Task: estimate the r2SCAN result for Fe2Ni5 in C2/c, monoclinic.
Answer: field gradient Vzz (Fe) 0.81 ×10²¹ V/m² and field gradient's asymmetry (Fe) 0.95

Task: estimate the r2SCAN+rVV10 result for AgCl6RbSn in P-31c, trigonal.
Answer: field gradient Vzz (Sn) -0.34 ×10²¹ V/m², field gradient's asymmetry (Sn) 0.00, field gradient Vzz (Cl) 16.5 ×10²¹ V/m², field gradient's asymmetry (Cl) 0.34, quadrupole coupling size (Cl) 32.7 MHz and highest NQR line (Cl) 16.7 MHz

Q: What does r2SCAN+rVV10 give for C7H10ClN in Pca21, orthorhombic?
A: The field gradient Vzz (N) is 2.28 ×10²¹ V/m², the field gradient's asymmetry (N) is 0.24, the quadrupole coupling size (N) is 1.13 MHz, the highest NQR line (N) is 0.912 MHz, the field gradient Vzz (Cl) is -4.16 ×10²¹ V/m² and the field gradient's asymmetry (Cl) is 0.21.

Task: estimate the r2SCAN result for AgCd2AlS4 in I-42m.
Answer: field gradient Vzz (Ag) 6.38 ×10²¹ V/m², field gradient's asymmetry (Ag) 0.00, field gradient Vzz (Cd) -0.27 ×10²¹ V/m², field gradient's asymmetry (Cd) 0.00, field gradient Vzz (Al) 0.047 ×10²¹ V/m² and field gradient's asymmetry (Al) 0.00

Q: What does r2SCAN give for Mg3RhSr in P21/m, monoclinic?
A: The field gradient Vzz (Sr) is 5.01 ×10²¹ V/m², the field gradient's asymmetry (Sr) is 0.71, the quadrupole coupling size (Sr) is 36.9 MHz, the highest NQR line (Sr) is 5.90 MHz, the field gradient Vzz (Rh) is -5.13 ×10²¹ V/m² and the field gradient's asymmetry (Rh) is 0.94.

Task: estimate the r2SCAN result for Ag2BaF8Ru in P2/m, monoclinic.
Answer: field gradient Vzz (Ru) 18.8 ×10²¹ V/m², field gradient's asymmetry (Ru) 0.41, quadrupole coupling size (Ru) 209 MHz and highest NQR line (Ru) 60.8 MHz

Q: What does r2SCAN+rVV10 give for Au3Ba2MnSb4 in P-4m2, tetragonal?
A: The field gradient Vzz (Ba) is 2.37 ×10²¹ V/m², the field gradient's asymmetry (Ba) is 0.21, the quadrupole coupling size (Ba) is 13.5 MHz, the highest NQR line (Ba) is 6.82 MHz, the field gradient Vzz (Mn) is -0.68 ×10²¹ V/m² and the field gradient's asymmetry (Mn) is 0.00.

Q: What does r2SCAN give for Au3CsF12Na4 in Im-3, cubic?
A: The field gradient Vzz (Cs) is 0.00 ×10²¹ V/m², the field gradient Vzz (Na) is 0.53 ×10²¹ V/m², the field gradient's asymmetry (Na) is 0.00, the quadrupole coupling size (Na) is 1.34 MHz, the highest NQR line (Na) is 0.668 MHz and the field gradient Vzz (F) is 15.4 ×10²¹ V/m².